First-principles data

low-density a-InGaZnO4 model with ρ = 5.53 g·cm⁻³, In atom (neighbours O at 2.04, 2.06, 2.07 and 2.12 Å; nearest metal Zn at 3.31 Å; 2.55 Å from the defect) at an O vacancy (charge +2; the missing O was bonded to 3 In and 1 Ga; nearest metals Ga at 2.1 Å, In at 2.4 Å, In at 2.4 Å, In at 2.6 Å and In at 3.1 Å) by HSE06 ΔSCF on r²SCAN geometries (remark: not checked against measurements; a learned potential made the glass; without the cell's charged background, about 0.2 eV higher per unit of positive charge) → core-level In 3d binding-energy shift (relative to its element's mean in the defect-free film) 0.88 eV
amorphous In2O3, random atom, no defects introduced by r²SCAN ΔSCF (remark: not checked against measurements; a learned potential made the glass) → core-level In 3d binding-energy shift (relative to its element's mean in the defect-free film, mean over 8 sites) -0.02 eV, core-level In 3d binding-energy shift (relative to its element's mean in the defect-free film, lowest of 8 sites) -0.31 eV, core-level In 3d binding-energy shift (relative to its element's mean in the defect-free film, highest of 8 sites) 0.24 eV, scatter (1σ) of the core-level In 3d binding-energy shift (over 8 sites) 0.19 eV, core-level O 1s binding-energy shift (relative to its element's mean in the defect-free film, mean over 32 sites) 0.02 eV, core-level O 1s binding-energy shift (relative to its element's mean in the defect-free film, lowest of 32 sites) -0.53 eV
a-InZnO (In:Zn = 1:3), In atom (with a share of the trapped electrons; neighbours O at 2.20, 2.21, 2.23, 2.26 and 2.39 Å; nearest metal Zn at 2.88 Å; 1.75 Å from the defect) at an O vacancy (charge 0; the missing O was bonded to 2 In and 2 Zn; nearest metals In at 1.7 Å, Zn at 2.3 Å, In at 2.5 Å, Zn at 2.6 Å and Zn at 3.1 Å) by HSE06 ΔSCF on r²SCAN geometries (remark: not checked against measurements; a learned potential made the glass; it may ionize in a larger cell; includes a lasting rearrangement of the glass) → core-level In 3d binding-energy shift (relative to its element's mean in the defect-free film) -0.70 eV
amorphous indium gallium zinc oxide with an atomic ratio of In:Ga:Zn = 2:1:1, In atom (with a share of the trapped electrons; neighbours O at 2.09, 2.17, 2.18, 2.21 and 2.42 Å; nearest metal Ga at 2.80 Å; 2.01 Å from the defect) at an O vacancy (charge 0; the missing O was bonded to 2 In, 1 Ga and 1 Zn; nearest metals Ga at 1.7 Å, In at 2.0 Å, In at 2.2 Å, Zn at 2.2 Å and Zn at 3.1 Å) by HSE06 ΔSCF on r²SCAN geometries (remark: not checked against measurements; a learned potential made the glass; it may ionize in a larger cell) → core-level In 3d binding-energy shift (relative to its element's mean in the defect-free film) -0.70 eV
amorphous In-Ga-Zn oxide (In:Ga:Zn = 2:1:2), In atom (neighbours O at 2.03, 2.06, 2.08 and 2.08 Å; nearest metal Zn at 3.03 Å), defect-free, quenched sample 4 by HSE06 ΔSCF on r²SCAN geometries (remark: not checked against measurements; a learned potential made the glass) → core-level In 3d binding-energy shift (relative to its element's mean in the defect-free film) 0.16 eV
amorphous indium gallium zinc oxide with an atomic ratio of In:Ga:Zn = 5:1:3, In atom (with a share of the trapped electrons; neighbours O at 2.18, 2.19, 2.28, 2.31 and 2.52 Å; nearest metal In at 2.91 Å; 1.89 Å from the defect) at an O vacancy holding one H (charge -1; as H on metal; the missing O was bonded to 2 In, 1 Ga and 1 Zn; nearest metals In at 1.8 Å, In at 1.9 Å, In at 2.7 Å, In at 3.3 Å and Ga at 3.6 Å) by r²SCAN ΔSCF (remark: not checked against measurements; a learned potential made the glass; it may ionize in a larger cell; metals trap two of the electrons, and in HSE06 such forms are almost never as stable as charge +1; without the cell's charged background, about 0.2 eV higher per unit of positive charge) → core-level In 3d binding-energy shift (relative to its element's mean in the defect-free film) -0.37 eV
a-InZnO (In:Zn = 1:5), In atom (with a share of the trapped electrons; neighbours O at 2.09, 2.18, 2.24 and 2.38 Å; nearest metal In at 2.80 Å; 2.05 Å from the defect) at an O vacancy holding one H (charge -1; as H on metal; the missing O was bonded to 3 In; nearest metals In at 2.1 Å, In at 2.1 Å, In at 2.3 Å, In at 3.5 Å and Zn at 3.5 Å) by HSE06 ΔSCF on r²SCAN geometries (remark: not checked against measurements; a learned potential made the glass; it may ionize in a larger cell; metals trap two of the electrons, and in HSE06 such forms are almost never as stable as charge +1; without the cell's charged background, about 0.2 eV higher per unit of positive charge) → core-level In 3d binding-energy shift (relative to its element's mean in the defect-free film) -0.61 eV
zinc-blende InP in F-43m, N on P's site, charge 0, atom: In with 1 N at 2.25 Å and 3 P at 2.59 Å, 2.2 Å from the defect by PBEsol ΔSCF on r²SCAN geometries (remark: such values missed their lab check, which had only other elements; one k-point can split like atoms by about 0.3 eV) → core-level In 3d binding-energy shift (relative to the perfect crystal) 0.11 eV
a-InGaO (In:Ga = 2:1), In atom (neighbours O at 2.02, 2.09, 2.10, 2.19 and 2.29 Å; nearest metal In at 3.22 Å; 2.44 Å from the defect) at an O vacancy (charge +2; the missing O was bonded to 1 In and 2 Ga; nearest metals Ga at 2.1 Å, In at 2.4 Å, Ga at 2.6 Å, In at 3.3 Å and In at 3.3 Å) by HSE06 ΔSCF on r²SCAN geometries (remark: not checked against measurements; a learned potential made the glass; without the cell's charged background, about 0.2 eV higher per unit of positive charge) → core-level In 3d binding-energy shift (relative to its element's mean in the defect-free film) 0.11 eV
amorphous In-Ga oxide (In:Ga = 3:1), In atom (with a share of the trapped electrons; neighbours O at 2.11, 2.13, 2.23, 2.31 and 2.38 Å; nearest metal Ga at 2.78 Å; 1.95 Å from the defect) at an O vacancy (charge 0; the missing O was bonded to 2 In and 1 Ga; nearest metals Ga at 1.6 Å, In at 2.0 Å, In at 2.6 Å, In at 2.9 Å and In at 3.7 Å) by r²SCAN ΔSCF (remark: not checked against measurements; a learned potential made the glass) → core-level In 3d binding-energy shift (relative to its element's mean in the defect-free film) -0.30 eV
CuAu-type In0.5Ga0.5As, Si substitutional on Ga (SiGa), In and Ga in alternate (001) planes (the real alloy is mostly random), charge +1, atom: In with 4 As at 2.62 to 2.66 Å, 4.2 Å from the defect by HSE06 ΔSCF on r²SCAN geometries (remark: such values missed their lab check, which had only other elements; one k-point can split like atoms by about 0.3 eV) → core-level In 3d binding-energy shift (relative to the perfect crystal) 0.26 eV
amorphous indium gallium zinc oxide with an atomic ratio of In:Ga:Zn = 4:2:3, In atom (neighbours O at 2.10, 2.11, 2.13, 2.15 and 2.26 Å; nearest metal Ga at 3.10 Å; 2.26 Å from the defect) at an O vacancy (charge +2; the missing O was bonded to 4 In; nearest metals In at 2.3 Å, In at 2.3 Å, In at 2.6 Å, In at 2.6 Å and In at 3.3 Å) by r²SCAN ΔSCF (remark: not checked against measurements; a learned potential made the glass; without the cell's charged background, about 0.2 eV higher per unit of positive charge) → core-level In 3d binding-energy shift (relative to its element's mean in the defect-free film) 0.38 eV
amorphous indium gallium zinc oxide with an atomic ratio of In:Ga:Zn = 3:2:1, In atom (with a share of the trapped electrons; neighbours O at 2.21, 2.24, 2.27, 2.37, 2.39 and 2.41 Å; nearest metal In at 2.86 Å; 3.55 Å from the defect) at an O vacancy holding one H (charge -1; as H on metal; the missing O was bonded to 2 In and 1 Zn; nearest metals In at 2.0 Å, Zn at 2.3 Å, In at 2.5 Å, Ga at 2.8 Å and Ga at 3.4 Å) by r²SCAN ΔSCF (remark: not checked against measurements; a learned potential made the glass; it may ionize in a larger cell; metals trap two of the electrons, and in HSE06 such forms are almost never as stable as charge +1; without the cell's charged background, about 0.2 eV higher per unit of positive charge) → core-level In 3d binding-energy shift (relative to its element's mean in the defect-free film) -0.07 eV
a-InGaO (In:Ga = 1:1), In atom (with a share of the trapped electrons; neighbours O at 2.07, 2.21, 2.31 and 2.58 Å; nearest metal Ga at 2.70 Å; 2.06 Å from the defect) at an O vacancy holding one H (charge -1; as H on metal; the missing O was bonded to 4 In; nearest metals In at 2.1 Å, In at 2.3 Å, In at 2.3 Å, In at 2.6 Å and Ga at 3.1 Å) by r²SCAN ΔSCF (remark: not checked against measurements; a learned potential made the glass; it may ionize in a larger cell; metals trap two of the electrons, and in HSE06 such forms are almost never as stable as charge +1; without the cell's charged background, about 0.2 eV higher per unit of positive charge) → core-level In 3d binding-energy shift (relative to its element's mean in the defect-free film) -1.08 eV
amorphous indium gallium zinc oxide with an atomic ratio of In:Ga:Zn = 3:1:2, In atom (with a share of the trapped electrons; neighbours O at 2.11, 2.13 and 2.17 Å; nearest metal In at 2.80 Å; 3.19 Å from the defect) at an O vacancy holding one H (charge -1; as H on metal; the missing O was bonded to 1 In, 1 Ga and 2 Zn; nearest metals Zn at 1.9 Å, Ga at 1.9 Å, Zn at 2.4 Å, In at 3.2 Å and Ga at 3.4 Å) by LAK ΔSCF on r²SCAN geometries (remark: not checked against measurements; a learned potential made the glass; it may ionize in a larger cell; metals trap two of the electrons, and in HSE06 such forms are almost never as stable as charge +1; without the cell's charged background, about 0.2 eV higher per unit of positive charge) → core-level In 3d binding-energy shift (relative to its element's mean in the defect-free film) -0.21 eV
amorphous indium gallium zinc oxide with an atomic ratio of In:Ga:Zn = 5:1:6, metal with a share of the trapped electrons at an O vacancy (charge 0) by LAK ΔSCF on r²SCAN geometries (remark: not checked against measurements; a learned potential made the glass; some sites may ionize in a larger cell; some sites include a lasting rearrangement of the glass) → core-level In 3d binding-energy shift (relative to its element's mean in the defect-free film, highest of 15 sites where that is In) 0.16 eV, scatter (1σ) of the core-level In 3d binding-energy shift (over 15 sites where that is In) 0.28 eV, core-level In 3d binding-energy shift (relative to its element's mean in the defect-free film, mean over the 8 sites where it's bonded to 3 O) -0.29 eV, core-level In 3d binding-energy shift (relative to its element's mean in the defect-free film, mean over the 6 sites where it's bonded to 4 O) -0.36 eV
amorphous In-Ga-Zn oxide (In:Ga:Zn = 1:3:2), In atom (neighbours O at 2.08, 2.10, 2.11, 2.16, 2.25 and 2.28 Å; nearest metal In at 3.08 Å), defect-free, quenched sample 3 by HSE06 ΔSCF on r²SCAN geometries (remark: not checked against measurements; a learned potential made the glass) → core-level In 3d binding-energy shift (relative to its element's mean in the defect-free film) -0.51 eV
amorphous In-Ga-Zn oxide (In:Ga:Zn = 1:3:6), In atom (neighbours O at 2.11, 2.14, 2.18, 2.22, 2.23 and 2.30 Å; nearest metal Zn at 3.13 Å; 2.89 Å from the defect) at interstitial H (charge +1; as a hydroxyl; nearest metals Ga at 2.3 Å, Zn at 2.5 Å, In at 2.6 Å, In at 2.9 Å and Ga at 2.9 Å) by r²SCAN ΔSCF (remark: not checked against measurements; a learned potential made the glass; without the cell's charged background, about 0.2 eV higher per unit of positive charge) → core-level In 3d binding-energy shift (relative to its element's mean in the defect-free film) 0.15 eV
amorphous HfO2 film on amorphous In2O3, In atom (bonded to 6 O at 2.06 to 2.37 Å; 7.0 Å into the amorphous In2O3 from the interface) in a stack by HSE06 ΔSCF (remark: atoms' shifts narrowly missed their lab check; one small model of the interface) → core-level In 3d binding-energy shift (relative to the mean line inside the amorphous In2O3) 0.05 eV